Within transition-state theory on optB88-vdW//r²SCAN+rVV10, the reaction HfCl4 → HfCl4* (between the inhibitors) at a full inhibitor layer of ethanol (bound by EtOH → C2H5O* + ½ H2; 5.7 per nm²) on bare Ru(0001) (1.57 nm² cell, gas at 10 Pa) (remark: not checked against measurements; from a constrained structure, not a true saddle; the inhibitors move aside, over an unknown barrier; the top may be a constrained point on the way into the layer; with estimated vibrations) is found to have a log10 of the net rate per site in s⁻¹ at 150 °C, for this reaction in the absence of competing ones of 0.6, a log10 of the net rate per site in s⁻¹ at 250 °C, for this reaction in the absence of competing ones of 0.3 and a log10 of the net rate per site in s⁻¹ at 350 °C, for this reaction in the absence of competing ones of -0.2.
Within transition-state theory on rev-vdW-DF2//r²SCAN+rVV10, the reaction [C4H9S]* + HfCpCl3 → Cl* + [C4H9S]Hf(C5H5)Cl2 (HfCpCl3 = trichloro(cyclopentadienyl)hafnium) at a full inhibitor layer of butanethiol (bound by BuSH → C4H9S* + ½ H2; 6.1 per nm²) on bare Cu(111) (1.48 nm² cell, gas at 10 Pa) (remark: not checked against measurements; a surface atom is drawn up, over an unknown barrier; an inhibitor lifts off the surface, over an unknown barrier; from a constrained structure, not a true saddle; the final products' energy is unknown; with estimated vibrations) is found to have a log10 of the net rate per site in s⁻¹ at 150 °C, for this reaction in the absence of competing ones of -34.6, a log10 of the net rate per site in s⁻¹ at 250 °C, for this reaction in the absence of competing ones of -28.3 and a log10 of the net rate per site in s⁻¹ at 350 °C, for this reaction in the absence of competing ones of -23.9.
The reaction O-H* + MoOCl4 → O-MoOCl3* + HCl at a full inhibitor layer of trimethoxy(propyl)silane (bound by Si(nPr)(OMe)3 + H* → SiC5H13O2* + CH4O; 2.8 per nm²), less one molecule per cell, on OH-terminated amorphous SiO₂ (4.1 OH nm⁻²) (A = 1.45 nm², P = 10 Pa) was studied in transition-state theory on HSE06-D3(BJ)//r²SCAN+rVV10 (remark: not checked against measurements; one patch of a glass that a learned potential made; the slab has a lower form; with estimated vibrations), where its log10 of the net rate per site in s⁻¹ at 250 °C, for this reaction in the absence of competing ones equals 1.6, its log10 of the net rate per site in s⁻¹ at 400 °C, for this reaction in the absence of competing ones equals 1.0 and its log10 of the net rate per site in s⁻¹ at 550 °C, for this reaction in the absence of competing ones equals 0.7.
Within transition-state theory on rev-vdW-DF2//r²SCAN+rVV10, the reaction O-H* + MoCl5 → O-MoCl4* + HCl at a full inhibitor layer of butanoic acid (bound by nPrCOOH + OH* → C4H7O2* + H2O; 4.5 per nm²), less one molecule per cell, on OH-terminated amorphous Al₂O₃ (7.2 OH nm⁻²) (A = 1.11 nm², P = 10 Pa) (remark: not checked against measurements; a surface atom is drawn up, over an unknown barrier; an unconfirmed saddle; one patch of a glass that a learned potential made; the reference layer relaxed to a lower form; the separated products may be too high; the slab has a lower form; with estimated vibrations) is found to have a log10 of the net rate per site in s⁻¹ at 250 °C, for this reaction in the absence of competing ones of -6.9, a log10 of the net rate per site in s⁻¹ at 400 °C, for this reaction in the absence of competing ones of -5.4 and a log10 of the net rate per site in s⁻¹ at 550 °C, for this reaction in the absence of competing ones of -4.4.
The reaction N-H* + SiH3Me → N-SiH2Me* + H2 (SiH3Me = methylsilane) on non-crystalline Si₃N₄ with 4.3 surface NH₂ and 4.3 surface NH per square nanometer (A = 1.16 nm², P = 10 Pa) was studied in transition-state theory on rev-vdW-DF2//r²SCAN+rVV10 (remark: this method missed its lab check on sticking probabilities; its edge-sharing tetrahedra may be unusually reactive; one patch of a glass that a learned potential made; the slab has a lower form), where its log10 of the net rate per site in s⁻¹ at 150 °C, for this reaction in the absence of competing ones equals -12.8, its log10 of the net rate per site in s⁻¹ at 250 °C, for this reaction in the absence of competing ones equals -10.5, its log10 of the net rate per site in s⁻¹ at 350 °C, for this reaction in the absence of competing ones equals -8.9 and its log10 of the net rate per site in s⁻¹ at 450 °C, for this reaction in the absence of competing ones equals -7.8.
The reaction MoO2Cl2 → MoO2Cl* + Cl* at a full inhibitor layer of (diethylamino)trimethylsilane (bound by SiMe3(NEt2) → C4H10N* + SiC3H9*; 1.3 per nm²) on clean (110) surface of molybdenum (A = 1.54 nm², P = 10 Pa) was studied in transition-state theory on r²SCAN+rVV10 (remark: not checked against measurements; a lower path may exist; from a constrained structure, not a true saddle; the inhibitors move aside, over an unknown barrier; the top may be a constrained point on the way into the layer; with estimated vibrations), where its log10 of the net rate per site in s⁻¹ at 250 °C, for this reaction in the absence of competing ones equals 3.9, its log10 of the net rate per site in s⁻¹ at 400 °C, for this reaction in the absence of competing ones equals 3.1 and its log10 of the net rate per site in s⁻¹ at 550 °C, for this reaction in the absence of competing ones equals 2.5.
The reaction Si(OH)(OtBu)3 → Si(OtBu)3* + OH* (Si(OH)(OtBu)3 = tris(tert-butoxy)(hydroxy)silane) on clean (110) surface of tungsten (A = 1.13 nm², P = 10 Pa) was studied in transition-state theory on rev-vdW-DF2//r²SCAN+rVV10 (remark: this method missed its lab check on sticking probabilities; crowded by its periodic images; the adsorbed molecule has a nearly broken bond; the product can fall back, so it assumes a further step that takes 1 s; the saddle may be that of another motion), where its log10 of the net rate per site in s⁻¹ at 150 °C, for this reaction in the absence of competing ones equals 4.2, its log10 of the net rate per site in s⁻¹ at 250 °C, for this reaction in the absence of competing ones equals 4.0, its log10 of the net rate per site in s⁻¹ at 350 °C, for this reaction in the absence of competing ones equals 1.0 and its log10 of the net rate per site in s⁻¹ at 450 °C, for this reaction in the absence of competing ones equals -1.4.
The reaction [C2H5S]* + HfCp(NMe2)3 → NMe2* + [C2H5S]Hf(C5H5)(NMe2)2 (HfCp(NMe2)3 = (cyclopentadienyl)tris(dimethylamido)hafnium) at a full inhibitor layer of ethanethiol (bound by EtSH + OH* → C2H5S* + H2O; 3.3 per nm²), less one molecule per cell, on OH-terminated amorphous HfO₂ (6.7 OH nm⁻²) (A = 1.19 nm², P = 10 Pa) was studied in transition-state theory on optB88-vdW//r²SCAN+rVV10 (remark: not checked against measurements; a lower path may exist; from a constrained structure, not a true saddle; one patch of a glass that a learned potential made; the products lie above the transition state; the separated products may be too high; with estimated vibrations), where its log10 of the net rate per site in s⁻¹ at 150 °C, for this reaction in the absence of competing ones equals -4.4, its log10 of the net rate per site in s⁻¹ at 250 °C, for this reaction in the absence of competing ones equals -3.6 and its log10 of the net rate per site in s⁻¹ at 350 °C, for this reaction in the absence of competing ones equals -4.2.
The reaction BuPO3H2 → O2P(OH)Bu* + H* (by O-H scission; BuPO3H2 = butylphosphonic acid) on Cu₂O(100) with a bridging OH density of 5.6 nm⁻², as a model of the native oxide on Cu (A = 1.43 nm², P = 10 Pa) was studied in transition-state theory on HSE06-D3(BJ)//r²SCAN+rVV10 (remark: r2SCAN+rVV10 missed its lab check on sticking probabilities; a lower path may exist; the product can fall back, so it assumes a further step that takes 1 s; with estimated vibrations), where its log10 of the net rate per site in s⁻¹ at 150 °C, for this reaction in the absence of competing ones equals -1.6, its log10 of the net rate per site in s⁻¹ at 250 °C, for this reaction in the absence of competing ones equals -2.2, its log10 of the net rate per site in s⁻¹ at 350 °C, for this reaction in the absence of competing ones equals -4.5 and its log10 of the net rate per site in s⁻¹ at 450 °C, for this reaction in the absence of competing ones equals -6.2.